First-principles data

crystal	space group	system	method	remark	substitutional energy [eV]
hexagonal MoN2	P63/mmc	molybdenum-site vanadium, 1 in 8	SCAN	doubtful: it includes the strain energy of another functional's geometry	-0.5